Simulation summary

Within HSE06, BaAuF5 [P-1] (remark: doubtful) is found to have a hole effective mass (harmonic mean over directions) of 0.992 m_0.